crystal, symmetry, case, functional, energy relative to the C2/c order [meV/atom]
Pb3Se2Te, C2/m, Immm order, r2SCAN, 1.405